- α-cristobalite SiO$_2$(101) surface with 4.9 OCH$_3$ groups per nm², Ga atom (in C2H6Ga; bonded to 2 C, and to O of the surface) of reacted GaMe3 (split into C2H6Ga (on O) and C2H6 (with CH3 from the slab, with no bond to the surface)), θ = 0.61 nm⁻²: HSE06 ΔSCF on r2SCAN+rVV10 geometries (remark: its lab check passed, but had no case like this; its calibration, in a metal, may not carry over; other products may be lower) Ga 2p3/2 core ionization energy (relative to the vacuum level of the surface with no adsorbate, calibrated using one experimental peak) 1121.94 eV
- acetic acid adsorbed on bare amorphous HfO2, coverage 0.84 per nm², reacted: split into C2H3O2 (on Hf) and H (on O), 1 O-H bond opened: RPBE-D3//r2SCAN+rVV10 (remark: not checked against measurements; one small patch, and a learned potential made the glass; other products may be lower) reaction energy for chemisorption from the gas, with reaction at the surface (negative = exothermic) -2.10 eV
- gaseous As2, name: diarsenic: binary-encounter-Bethe (BEB) theory on G0W0 levels//ωB97X-D3(BJ) (remark: not checked against measurements) k$_{iz}$ (Maxwellian, T$_e$ = 2 eV) 6.2e-16 m³/s, k$_{iz}$ (Maxwellian, T$_e$ = 3 eV) 4.1e-15 m³/s, k$_{iz}$ (Maxwellian, T$_e$ = 5 eV) 2.1e-14 m³/s, k$_{iz}$ (Maxwellian, T$_e$ = 10 eV) 8.6e-14 m³/s
- the reaction MoF6* → MoF5* + F* on Si-terminated tetragonal MoSi2(112) precovered with 6.5 Cl per nm², 1.24 nm² cell: harmonic transition-state theory on optB88-vdW//rev-vdW-DF2 (remark: the same calculation in rev-vdW-DF2 missed its lab check on clean surfaces' barriers; the surface itself rearranges; the layer rearranges into a higher form than its reference, and a lower one may exist; may include a further rebuilding of the surface; any barrier to entering the layer is left out; may be too fast, as any rise to the separated fragments isn't counted) base-10 logarithm of the reaction probability per incident gas molecule at 300 °C, if not blocked by the layer 0.0
- Ta2C in P-3m1, Fe migration by the interstitial mechanism: RPBE on r2SCAN geometries (remark: not checked against measurements) barrier to migration parallel to the (001) plane 2.58 eV, E$_m$ (3D), upper bound 3.61 eV, formation energy of the highest transition state for Fe migration, referenced to bulk Fe 6.77 eV
- Si-I, Si$_\text{i}$–Sb$_\text{Si}$, magnetic moment 0 μB in charge state +1 and 1 μB in charge state 0, metastable configuration in charge states +1 and 0: r2SCAN (remark: such values missed their lab check) emission FWHM at 0 K for electron capture in charge state +1 0.07 eV, emission linewidth at 0 K for hole capture by the 0 charge state 0.08 eV
- H2O2 adsorbed on Ir(111) precovered with 2.5 Me-amd per nm², 1.61 nm² cell, Me-amd: N,N'-dimethylacetamidinate: r2SCAN+rVV10//rev-vdW-DF2 (remark: the same calculation in rev-vdW-DF2 missed its lab check on clean surfaces) E$_{ad}$ (negative = bound) -0.94 eV
- the gas-phase protolysis Pt(CH3)3Cp + HI → Pt(CH3)2CpI + CH4: transition-state theory with Eckart tunneling on ωB97M-V//ωB97X-D3(BJ) (remark: this method missed its lab check on rates) log₁₀ reaction probability per collision (100 °C, high-pressure limit) -18.2, log₁₀ reaction probability per collision (200 °C, high-pressure limit) -15.4, log₁₀ reaction probability per collision (300 °C, high-pressure limit) -13.6, log₁₀ reaction probability per collision (400 °C, high-pressure limit) -12.2
- ZnTe in F-43m, #216, stretched along [100], otherwise unconstrained: HSE06 on r2SCAN geometries (remark: the same calculation in r2SCAN missed its lab check; in r2SCAN an instability sets in before the peak) estimated ideal tensile strength σ$_{ideal}$ at the r2SCAN peak-stress strain 19.3 GPa
- gas-phase reaction SnPhCl3 → SnCl3 + Ph: a collision-limit estimate on r2SCAN-D4//PBE0-D3(BJ) (remark: not checked against measurements) upper bound on log10(k∞/s⁻¹) at 400 °C -2.7
- 4H-SiC, V$_\text{C}$–O$_\text{C}$, hk configuration on C sites, total magnetic moment 0 μ_B for q = +2 and 1 μ_B for q = +1: HISS (remark: such values missed their lab check) reorganization energy in charge state +2, from the optimized geometry of charge state +1 0.61 eV, Huang–Rhys factor in charge state +2, starting from the geometry of charge state +1 14, accepting-mode phonon energy ħΩ for charge state +2, along the +2/+1 configuration coordinate 41 meV, reorganization energy in charge state +1, from the optimized geometry of charge state +2 0.63 eV, Huang–Rhys factor in charge state +1, starting from the geometry of charge state +2 13, accepting-mode phonon energy ħΩ for charge state +1, along the +2/+1 configuration coordinate 44 meV
- parallel heterobilayer of MgBr$_2$ on GaSe with AbbA CaB stacking, stacking order: bottom → top, anions: uppercase, in-plane lattices: strained to match: rev-vdW-DF2 (remark: not checked against measurements; sensitive to the choice of valence shells) total energy with respect to AbbA BcA stacking 0.47 meV per unit cell, vertical separation between the closest atomic planes of neighboring layers 3.275 Å
- grain boundary diffusion of Ga along the Σ5 (310)[001] symmetric tilt grain boundary in fcc Cu: PBEsol (remark: the same calculation in r2SCAN missed its lab check) solute segregation energy from the preferred site in bulk copper (negative for binding) -0.21 eV
- methylated silica glass (SiCOH) with three Si atoms per methyl group (simulation cell Si$_{30}$C$_{10}$O$_{55}$H$_{30}$), reaction Si-O + HBr → Si-Br + H-O of one molecule with one Si-O bond, for one 1.65 Å Si–O bond selected for low transition-state energy, attacked Si coordinated by 3 O and 1 C, leaving O by 2 Si, Si–O–Si angle 122°: PBE0-D3(BJ) on r2SCAN+rVV10 geometries (remark: barely checked against measurements; the glass is a bond-switching model; probably about 0.2 eV too low, to judge by coupled cluster on molecules) ΔE‡ (relative to the separated gas molecule and glass) 0.71 eV, barrier to reaction from the molecule's energetically most favourable state beside the bond 1.19 eV
- TaN in Fm-3m, #225, free-standing 0.61 nm diameter [100] nanowire, 12-atom Ta$_6$N$_6$ repeat unit: PBEsol on rescaled r2SCAN geometries (remark: this method missed its lab check on elements' work functions; partly reconstructed from the ideal cut) workfunction ϕ 3.41 eV
- Al$_2$O$_3$ (amorphous), one triplet O2 molecule, at one supercell's bottleneck, with a closest O–Al contact of 2.02 Å and its centre 1.2 Å from the nearest atom of the empty host: rev-vdW-DF2 on r2SCAN+rVV10 geometries (remark: not checked against measurements; a learned potential made the glass; bonds of the glass change; the search can miss sites where the gas takes an electron or reacts; for the intact gas, which may also react with the glass; what the saddle joins is unconfirmed; the barrier is only a lower bound for its path; the gas is partly an ion, which semilocal DFT favours; some of the gas's spin passes to the glass; a lower path may be missing) activation energy of permeability (peak of the lowest-barrier path across the glass, gas-phase reference) 4.03 eV, activation energy for diffusion, from the most stable site to the top of the easiest path through the glass 2.97 eV
- gaseous ZrCl3(NSi2H6), name: trichloro(disilylamido)zirconium: G0W0@ωB97X-D3(BJ)//ωB97X-D3(BJ) (remark: not checked against measurements) vertical ionization energy from occupied level 13 (counted from the HOMO, degenerate levels as one) 24.4 eV, vertical ionization energy from occupied level 14 (counted from the HOMO, degenerate levels as one) 25.7 eV, vertical ionization energy from occupied level 15 (counted from the HOMO, degenerate levels as one) 38.4 eV
- monoclinic ZrO2 in P21/c, N on O's site next to N on O's site, charge -1, spin 1/2, on the O site with 4 Zr at a mean 2.21 Å and the O site with 4 Zr at a mean 2.21 Å, about Ci symmetry, nucleus: Zr with 5 O at 2.07 to 2.30 Å and 2 N at 2.12 to 2.26 Å, 2.12 Å from the atom with the most spin, mean of 2 alike: DD-PBE0 on HSE06 geometries (remark: this charge is never the stable one; the isotropic part is numerically unsure by about 3 MHz; the isotropic part lacks core polarization) ⁹¹Zr isotropic hyperfine coupling constant 10.8 MHz
- clean W(110) surface, surface W atom (bonded to 10 W, and to N of the adsorbate; 0.1 Å above the adsorbate-free surface's top heavy atom) beside intact adsorbed NF3, θ = 0.88 nm⁻²: r2SCAN on r2SCAN+rVV10 geometries (remark: at best metastable, as a reacted form is lower) Bader effective charge of tungsten in the ground state 0.11 e, atoms-in-molecules (AIM) charge on W with the core vacancy present and its charge counted -0.47 e
- gaseous YCl3(NCMe)⁻, doublet, rearranged, anion of: (acetonitrile)trichloroyttrium: ωB97X-D3(BJ) closest Y-Cl distance 2.526 Å, yttrium–nitrogen distance 2.320 Å
- the aqueous cleavage of the Si-C bond of Si(OH)3-CH3 (a cluster model of a low-k organosilicate) by acid hydrolysis with H3O⁺, no further explicit waters, etchant at 1 mol/L, direct path with no adduct: LC-ωPBE-D3(BJ)/SMD//B3LYP-D4 (remark: this method missed its lab check; a structure keeps a stray imaginary mode; with so few waters the barrier may be far off) overall free-energy barrier ΔG‡ (25 °C, largest climb from the reactants or any earlier minimum) 129.2 kJ/mol, log10 of the pseudo-first-order Eyring rate constant per bond in s⁻¹ at 25 °C and 1 mol/L etchant -9.8
- zinc-blende GaAs in F-43m, #216, Ga$_\text{As}$–As$_\text{Ga}$, charge state +1, total spin 1/2, point group approx. Cs: r2SCAN on HSE06 geometries (remark: probably depends on the cell's size; sensitive to the k-mesh) total spin population on the As atoms 0.47 electrons, total spin population on the Ga atoms 0.53 electrons
- single Ar atom on a freestanding 1H-WSe$_2$ monolayer with one Se vacancy in the top surface, saddle-point configuration for penetration: r2SCAN+rVV10 (remark: bonds of the sheet break open; new bonds form within the sheet) substrate deformation energy 6.46 eV, total m$_{spin}$ 0.00 Bohr magnetons
- ligand redistribution TaH$_2$Br$_3$(g) + BH$_3$(g) → TaH$_3$Br$_2$(g) + BH$_2$Br(g): ωB97X-D3(BJ) newly formed Ta–H bond distance in product 1 1.74 Å, Ta-H Mayer BO (bond formed, product 1) 0.97, Hirshfeld charge q(Ta) in the first product 0.46 e, B-Br bond length in the second product (bond formed by the reaction) 1.89 Å, second-product Mayer bond order for the newly created B–Br bond 1.34, B Hirshfeld charge (product 2) 0.15 e
- interstitial Bi in amorphous Ru$_{37}$Ta$_{37}$N$_{26}$, relaxed from the largest voids, site-averaged: r2SCAN (remark: this method missed its lab check; a learned potential made the glass; single hops understate the barrier to diffusion) smallest single-jump activation barrier 3.50 eV, insertion energy at the transition state of the easiest hop, with respect to bulk Bi 6.30 eV
- amorphous In-Zn oxide (In:Zn = 1:5), O atom (bonded to 4 Zn; 3.08 Å from the defect) at interstitial H (charge -1; as a hydroxyl; nearest metals Zn at 2.0 Å, Zn at 2.3 Å, Zn at 2.5 Å, Zn at 2.5 Å and Zn at 2.8 Å): r2SCAN (remark: not checked against measurements; a learned potential made the glass; it may ionize in a larger cell; metals trap two of the electrons, and in HSE06 such forms are almost never as stable as charge +1; without the cell's charged background, about 0.2 eV higher per unit of positive charge; with the core hole its sign may differ) initial-state O 1s core-level shift (CLS) from the mean O binding energy in the defect-free film 0.04 eV, O 1s binding energy shift in the initial-state approximation, relative to the same atom without the defect 0.03 eV
- restructured amorphous Si$_3$N$_4$ with fluorine and NH, one impact of a neutral 25 eV Br atom, perpendicular incidence, target point 0.1 Å from the highest Si, line 0.69 Å from F lying 0.6 Å above the top and 0.10 Å from Si lying 0.8 Å below the top, substrate at 0 K: r2SCAN (remark: not checked against measurements; one trajectory, not a mean; a learned potential made the glass) irreversible energy change: relaxed slab with the Br and all ejecta at rest, over the untouched slab and the free projectile 4.21 eV
- amorphous In-Ga-Zn-O (In:Ga:Zn = 3:2:1), O atom (bonded to 2 In, 1 Ga and 1 Zn; 3.63 Å from the defect) at an O vacancy (charge 0; the missing O was bonded to 1 In, 2 Ga and 1 Zn; nearest metals Ga at 1.8 Å, In at 1.8 Å, Zn at 2.5 Å, Ga at 2.5 Å and Ga at 3.5 Å): LAK on r2SCAN geometries (remark: such values missed their lab check; a learned potential made the glass; the sign means little, as η is near 1) C_Q(¹⁷O) -2.27 MHz
- In_2/NH-TiN(111) (full NH layer on the next N sites), minimum-energy configuration found, non-reacted with the surface: RPBE (remark: the same calculation in r2SCAN+rVV10 missed its lab check; an idealized termination) −E$_{form}$ per atom of the adsorbed cluster, relative to isolated adatoms (positive = stable) -0.13 eV, single-atom removal energy, referenced to an isolated adatom on the surface -0.26 eV, mean adsorption energy per atom relative to free atoms (positive = exothermic) 1.04 eV
- first transition state in the aqueous oxidation of the Si-C bond of Si(OSiH3)(OH)2-CH3 (a cluster model of a low-k organosilicate) by H2SO5, 3 further explicit waters, etchant at 1 mol/L, its parts already together, multistep oxidation; at this point: Si-O forms and H transfer: ωB97M-V/SMD//B3LYP-D4 Wiberg index of the scissile Si–C bond to the leaving group 0.80, central Si atomic charge (IAO) 1.80 e, net atomic charge of the leaving C from IAO population analysis -0.92 e, Wiberg index for the partially formed Si-O bond 0.33
- bare (110) surface of In$_{0.5}$Ga$_{0.5}$As, etch step *GaF + HF(g) → *GaF-F + H (on 1 As) (HF splitting its H-F bond; once the site has reacted with 1 HF), in-plane cell area of 1.46 nm²: HSE06-D3(BJ)//r2SCAN+rVV10 (remark: its k-points omit Γ, so the gap may be too wide; the alloy is an ordered stand-in) calculated pre-reaction bandgap of the thin slab with surface states 2.01 eV, highest occupied level of the slab relative to the vacuum level before reaction -5.75 eV, vacuum-aligned LUMO level of the starting slab -3.73 eV, calculated E$_g$ of the thin slab at the TS, surface states included 2.02 eV, calculated electronic gap of the thin slab model with surface-bound products, counting surface states 2.02 eV
- amorphous In-Ga-Zn-O (In:Ga:Zn = 2:3:1), metal atom (of those within 4 Å) whose 1s level changes most at an O vacancy (charge +2): HSE06 on r2SCAN geometries (remark: such values missed their lab check; a learned potential made the glass; some sites include a lasting rearrangement of the glass) ⁷¹Ga nuclear quadrupole coupling constant C_Q (largest absolute value, 18 sites with Ga in that position) 67.4 MHz, 1σ dispersion of the absolute quadrupole coupling constant C_Q of gallium-71 over 18 sites occupied by gallium 16.2 MHz